| formula | space group | system | theory | remark | result |
|---|---|---|---|---|---|
| MgNiSiO4 | P4122 | - | r²SCAN+U (on a learned potential's structures, which DFT didn't relax again where its forces were small, with any size correction from that potential's own relaxations) | here with no correction for the supercell's size | migration barrier for O by vacancies along the easiest path 1.78 eV |
| HO4SeY3 | R-3m, No. 166 | start: r²SCAN, carriers: holes | G0W0@r²SCAN | - | hole mass by G0W0, in the lightest direction 0.44 mₑ; assured density-of-states mass of the holes by G0W0 1.00 mₑ; complexity factor of the holes by G0W0 1.9; assured complexity factor of the holes by G0W0 1.9 |
| Ca3InO | Pm-3m | (100) surface | RPBE | - | adsorption energy of N by RPBE -0.78 eV |
| NiPr2Sn6 | Cmmm, No. 65 | (130) slab, no spin | r²SCAN | - | work function 4.3 eV |